r2SCAN+rVV10 predicts that a surface O atom (bonded to 2 Hf, and to B of the adsorbate; 1.6 Å below the adsorbate-free surface's top heavy atom) beside intact adsorbed BCl3 on amorphous HfO2 with 6.7 OH groups/nm² (θ = 0.84 nm⁻²) (remark: one small patch, and a learned potential made the glass; a bond of the surface opens) has a shortest O-Hf bond distance of 2.15 Å, a maximum O–Hf bond length of 2.24 Å and an oxygen–boron bond distance to the adsorbate of 1.40 Å.